DFT results

EAM (force field) gives CuAl in P-6m2, No. 187 (-0.75% strain applied along the [0001] axis) a wavenumber of the lowest-lying optical phonon at the Brillouin zone centre (negative if imaginary) of 159.6 1/cm.

GGA-PBEsol gives Ga2AlSb3 in I-4m2 (-3% biaxial strain in the (001) plane) a wavenumber of the lowest-lying optical phonon at the Brillouin zone centre (negative if imaginary) of 47.94 1/cm.

GGA-PBE gives SnSi2Ge3 in I-4m2 (+3% biaxial strain in the (001) plane, other dimensions held) a wavenumber of the lowest-lying optical phonon at the Brillouin zone centre (negative if imaginary) of 65.28 1/cm.

SevenNet-l3i5 (machine-learned potential) gives Zn2HfGeO6 in R3 a wavenumber of the lowest-lying optical phonon at the Brillouin zone centre (negative if imaginary) of 74.66 1/cm.